Computed values

According to DFT-r2SCAN, the TiSi2(105) surface (I4/mmm, No. 139) has a surface formation energy of 1.3 J m⁻².
According to DFT-HSE06, celestine (SrSO4) has a calculated minimum direct band gap of 8.16 eV.
According to DFT-r2SCAN, Cs2Ca4SiAs2 (P-3m1, No. 164) has a calculated minimum direct band gap of 1.16 eV.
At the DFT-r2SCAN level, the HfTi3N4(10-10) surface (P63/mmc, No. 194) shows an energy of hydrogen adsorption with the regularized-restored SCAN (r²SCAN) functional of -1.02 eV, an energy of sulfur adsorption with the regularized-restored SCAN (r²SCAN) functional of -3.06 eV and a r2SCAN adsorption energy of H relative to that of S of 2.04 eV.
According to learned potential, on a structure that it relaxed and DFT didn't, the Ru3B(0001) surface (P-3m1, No. 164) has a ML-potential ΔE_ads(CO) on the ML-relaxed, not DFT-relaxed, structure of -1.85 eV.
According to HSE06, as a correction to r2SCAN+rVV10, the Cd2SiTe4(001) surface (I-4, No. 82) has an ionization energy of the lowest-energy surface (HSE06) of 5.27 eV and a HSE06 electron affinity of 3.37 eV.
At the r2SCANh level, AgWO3 (Pm-3m) shows a theoretical density of 9.62 g/cm³ and a formation energy ΔEcp relative to the most competing phases of 243 meV atom⁻¹.
According to DFT-r2SCAN, Sr2AlSi2O6N (P-421m) has a theoretical density of 3.82 g/cm³, a formation energy ΔEcp relative to the most competing phases of -17 meV atom⁻¹ and a cohesive energy per atom of 6.21 eV per atom.
At the DFT-HSE06 level, Ca2Ta(PO4)3 (Fddd, No. 70) shows a calculated bandgap energy of 4.8 eV.
According to DFT-r2SCAN, Ni9IrGe2 (Cmmm, No. 65) has a theoretical density of 10.63 g/cm³, a formation energy ΔEcp relative to the most competing phases of 52 meV atom⁻¹, a cohesive energy per atom of 4.84 eV per atom and a DOS at the Fermi level of 1.08 per eV per atom.
According to DFT-r2SCAN, HfV(PO4)3 (R-3) has a modulus of rigidity of 44 GPa and a modulus of elasticity in tension of 106 GPa.
At the DFT-r2SCAN level, CsHf6Zr3N12 (P-31m, No. 162) shows a formation energy per atom of -1.7 eV per atom.
According to DD-RSH-CAM with spin-orbit coupling, NaGaSe2 (I-42d, No. 122) has a calculated DD-RSH-CAM direct–fundamental gap difference Eg,dir − Eg of 0.00 eV.
According to the study of a defect (r2SCAN, against HSE06's band edges), the point defect H_i in Ca2As7I (P213, No. 198) has an E_form (mid-gap Fermi level, growth conditions favoring the defect) of 1.50 eV and a H⁺ interstitial formation energy at the valence band edge of 0.54 eV.
At the DFT-r2SCAN level, Pa3AsN4 (P4/mmm) shows a volume of 16 Å3/atom.
At the DFT-HSE06 level, LaBi15W8O48 (P1, No. 1) shows a calculated E_gap with SO coupling of 3.12 eV.
According to DFT-r2SCAN, P-phase NaNbO3 (Pbcm) has a modulus of rigidity of 67 GPa and a modulus of elasticity in tension of 170 GPa.
According to r2SCAN+rVV10, the La2Th(051) surface (Immm, No. 71) has a surface formation energy of 1.0 J m⁻².
According to DFT-r2SCAN, Na3SrNb4O12 (Im-3, No. 204) has a volume of 12 Å3/atom.
At the DFT-r2SCAN level, pyrochlore Lu2Sn2O7 shows a high-frequency dielectric constant of 4.06, a lowest Γ-point optical vibrational wavenumber of 50 1/cm and a highest Γ-point phonon frequency including LO–TO splitting of 762 1/cm.
At the a learned potential, on a structure that the potential relaxed and DFT didn't level, Ti5B2C3 (Cmmm) shows a MLIP-relaxed volume (no DFT relaxation) of 10.36 Å3/atom, an energy of formation ΔEf from a machine-learned interatomic potential at the geometry optimized with that potential rather than DFT of -0.883 eV per atom and a ML-potential decomposition energy (negative if stable, structure relaxed by the potential and not by DFT) of 37 meV atom⁻¹.
According to DFT-r2SCAN, CaMg2Zr3N6 (Fddd, No. 70) has a modulus of rigidity of 136 GPa and a modulus of elasticity in tension of 330 GPa.
At the r2SCAN+rVV10 level, In2SbAs (P-4m2, No. 115) shows a modulus of rigidity of 25 GPa and a modulus of elasticity in tension of 64 GPa.
At the r2SCAN+rVV10 level, Pt21Bi2As6 (Fm-3m, No. 225) (treated as non-magnetic) shows a theoretical density of 17.12 g/cm³, a cohesive energy per atom of 5.26 eV per atom and a DOS at the Fermi level of 0.339 per eV per atom.